First-principles data

According to DFT (PBEsol), Mn3Cd2SSe4 (R3m) (lattice fixed to that of Cd2Zn3SSe4) (remark: without LO-TO splitting) has a highest phonon wavenumber at q = 0 (without LO–TO splitting) of 324 1/cm.

At the DFT (PBEsol) level, CuCo2Ti3 (P4/mmm) (+1.5% biaxial strain parallel to (001)) (remark: without LO-TO splitting) shows a highest phonon wavenumber at q = 0 (without LO–TO splitting) of 292 1/cm.

At the r2SCAN+D3(BJ) level, BiSbSTe2 (Cm) (+1% uniaxial strain along [010]) (remark: without LO-TO splitting) shows a highest phonon wavenumber at q = 0 (without LO–TO splitting) of 217 1/cm.

At the PET-OMAD-S (machine-learned potential) level, SnPtZnLi (F-43m) (remark: without LO-TO splitting) shows a highest phonon wavenumber at q = 0 (without LO–TO splitting) of 333 1/cm.